## gaseous WOF⁺, triplet, cation of: fluorooxotungsten
r2SCAN-D4//ωB97X-D3(BJ) results
remark: the singlet is spin-contaminated, so the true gap is probably about twice this
singlet energy relative to the triplet (without ZPE): 0.23 eV

## gaseous MoO(OH)⁺, triplet, cation of: hydroxooxomolybdenum
B2GP-PLYP-D3(BJ)//ωB97X-D3(BJ) results
remark: the singlet is spin-contaminated, so the true gap is probably about twice this
singlet energy relative to the triplet (without ZPE): 0.27 eV

## gaseous IrHF2, name: difluorohydridoiridium
B2GP-PLYP-D3(BJ)//ωB97X-D3(BJ) results
remark: the singlet is spin-contaminated, so the true gap is probably about twice this
singlet energy relative to the triplet (without ZPE): 0.33 eV

## gaseous PtS, name: platinum monosulfide
ωB97M-V//ωB97X-D3(BJ) results
remark: the singlet is spin-contaminated, so the true gap is probably about twice this
singlet energy relative to the triplet (without ZPE): 0.26 eV

## gaseous PtBr⁺, triplet, cation of: platinum monobromide
ωB97M-V//ωB97X-D3(BJ) results
remark: the singlet is spin-contaminated, so the true gap is probably about twice this
singlet energy relative to the triplet (without ZPE): 0.12 eV

## gaseous PtI⁺, triplet, cation of: platinum monoiodide
B2GP-PLYP-D3(BJ)//ωB97X-D3(BJ) results
remark: the singlet is spin-contaminated, so the true gap is probably about twice this; the ion may have a lower form
singlet energy relative to the triplet (without ZPE): 0.10 eV

## gaseous NbF2Cl2⁻, triplet, anion of: dichlorodifluoroniobium
ωB97M-V//ωB97X-D3(BJ) results
remark: the singlet is spin-contaminated, so the true gap may differ much; a ground state's spin is unsure
singlet energy relative to the triplet (without ZPE): 0.07 eV

## gaseous WClBr2⁺, triplet, cation of: dibromochlorotungsten
r2SCAN-D4//ωB97X-D3(BJ) results
remark: the singlet is spin-contaminated, so the true gap may differ much; a ground state's spin is unsure
singlet energy relative to the triplet (without ZPE): 0.06 eV

## gaseous Ti(C5Me5)⁺, triplet, cation of: (pentamethylcyclopentadienyl)titanium
r2SCAN-D4//ωB97X-D3(BJ) results
remark: the singlet is spin-contaminated, so the true gap is probably about twice this
singlet energy relative to the triplet (without ZPE): 0.40 eV

## gaseous Ti(NH2)(NMe2), name: amido(dimethylamido)titanium
PBE0-D3(BJ)//ωB97X-D3(BJ) results
remark: the singlet is spin-contaminated, so the true gap is probably about twice this; a structure keeps a stray imaginary mode
singlet energy relative to the triplet (without ZPE): 0.36 eV

## gaseous NFBr⁻, triplet, in loosely held pieces, anion of: bromofluoronitrogen
B2GP-PLYP-D3(BJ)//ωB97X-D3(BJ) results
singlet energy relative to the triplet (without ZPE): 0.35 eV

## gaseous Sb(NH2), name: amidoantimony
B2GP-PLYP-D3(BJ)//ωB97X-D3(BJ) results
remark: the singlet is spin-contaminated, so the true gap may differ much; a ground state's spin is unsure
singlet energy relative to the triplet (without ZPE): 0.19 eV

## gaseous Ta(NH2), name: amidotantalum
B2GP-PLYP-D3(BJ)//ωB97X-D3(BJ) results
remark: the singlet is spin-contaminated, so the true gap is probably about twice this; spin-contaminated
singlet energy relative to the triplet (without ZPE): 0.33 eV

## gaseous RhCl(PF3), name: chloro(trifluorophosphine)rhodium
r2SCAN-D4//ωB97X-D3(BJ) results
remark: a ground state's spin is unsure
singlet energy relative to the triplet (without ZPE): 0.15 eV

## gaseous MoF2Cl2, name: dichlorodifluoromolybdenum
B2GP-PLYP-D3(BJ)//ωB97X-D3(BJ) results
remark: the singlet is spin-contaminated, so the true gap is probably about twice this
singlet energy relative to the triplet (without ZPE): 0.38 eV

## gaseous BH2⁻, triplet, anion of: boron dihydride
r2SCAN-D4//ωB97X-D3(BJ) results
remark: a ground state's spin is unsure
singlet energy relative to the triplet (without ZPE): 0.18 eV

## gaseous Te(NH2)⁺, triplet, cation of: amidotellurium
ωB97M-V//ωB97X-D3(BJ) results
remark: the singlet is spin-contaminated, so the true gap may differ much; a ground state's spin is unsure
singlet energy relative to the triplet (without ZPE): -0.02 eV

## gaseous BH(CO), name: carbonylhydridoboron
PBE0-D3(BJ)//ωB97X-D3(BJ) results
remark: the singlet is spin-contaminated, so the true gap is probably about twice this
singlet energy relative to the triplet (without ZPE): 0.27 eV

## gaseous MoCl4(OEt)⁻, triplet, anion of: tetrachloro(ethoxo)molybdenum
B2GP-PLYP-D3(BJ)//ωB97X-D3(BJ) results
remark: the singlet is spin-contaminated, so the true gap is probably about twice this
singlet energy relative to the triplet (without ZPE): 0.37 eV

## gaseous PtOF2, name: difluorooxoplatinum
B2GP-PLYP-D3(BJ)//ωB97X-D3(BJ) results
remark: the singlet is spin-contaminated, so the true gap is probably about twice this
singlet energy relative to the triplet (without ZPE): 0.24 eV

## gaseous Se(SiMe3)⁺, triplet, cation of: (trimethylsilyl)selenium
PBE0-D3(BJ)//ωB97X-D3(BJ) results
remark: the singlet is spin-contaminated, so the true gap is probably about twice this
singlet energy relative to the triplet (without ZPE): 0.38 eV

## gaseous VOBr, name: bromooxovanadium
r2SCAN-D4//ωB97X-D3(BJ) results
remark: the singlet is spin-contaminated, so the true gap is probably about twice this
singlet energy relative to the triplet (without ZPE): 0.18 eV

## gaseous MoCl3(OtBu), name: (tert-butoxo)trichloromolybdenum
PBE0-D3(BJ)//ωB97X-D3(BJ) results
remark: the singlet is spin-contaminated, so the true gap is probably about twice this
singlet energy relative to the triplet (without ZPE): 0.35 eV

## gaseous B(vinyl)2⁻, triplet, anion of: divinylboron
B2GP-PLYP-D3(BJ)//ωB97X-D3(BJ) results
remark: the singlet is spin-contaminated, so the true gap is probably about twice this
singlet energy relative to the triplet (without ZPE): 0.07 eV

## gaseous Nb(NtBu)⁻, triplet, anion of: (tert-butylimido)niobium
B2GP-PLYP-D3(BJ)//ωB97X-D3(BJ) results
remark: the singlet is spin-contaminated, so the true gap is probably about twice this; spin-contaminated
singlet energy relative to the triplet (without ZPE): 0.24 eV

## gaseous Ru(O2CH)3⁺, triplet, cation of: tris(formato)ruthenium
B2GP-PLYP-D3(BJ)//ωB97X-D3(BJ) results
singlet energy relative to the triplet (without ZPE): 0.18 eV

## gaseous Hf(MeCp)⁻, triplet, anion of: (methylcyclopentadienyl)hafnium
B2GP-PLYP-D3(BJ)//ωB97X-D3(BJ) results
remark: a ground state's spin is unsure; spin-contaminated; more diffuse functions might bind the anion more
singlet energy relative to the triplet (without ZPE): 0.02 eV

## gaseous Rh(OH), name: hydroxorhodium
PBE0-D3(BJ)//ωB97X-D3(BJ) results
remark: the singlet is spin-contaminated, so the true gap is probably about twice this
singlet energy relative to the triplet (without ZPE): 0.28 eV

## gaseous RuFCl2⁺, triplet, cation of: dichlorofluororuthenium
ωB97M-V//ωB97X-D3(BJ) results
remark: the singlet is spin-contaminated, so the true gap is probably about twice this; a ground state's spin is unsure
singlet energy relative to the triplet (without ZPE): 0.35 eV

## gaseous Ni(MeCp)⁻, triplet, anion of: (methylcyclopentadienyl)nickel
PBE0-D3(BJ)//ωB97X-D3(BJ) results
remark: the singlet is spin-contaminated, so the true gap is probably about twice this; a ground state's spin is unsure
singlet energy relative to the triplet (without ZPE): 0.12 eV

## gaseous Nb(OMe)2⁺, triplet, cation of: dimethoxoniobium
PBE0-D3(BJ)//ωB97X-D3(BJ) results
remark: the singlet is spin-contaminated, so the true gap is probably about twice this
singlet energy relative to the triplet (without ZPE): 0.28 eV

## gaseous RhClBr⁻, triplet, anion of: bromochlororhodium
PBE0-D3(BJ)//ωB97X-D3(BJ) results
remark: the singlet is spin-contaminated, so the true gap is probably about twice this
singlet energy relative to the triplet (without ZPE): 0.40 eV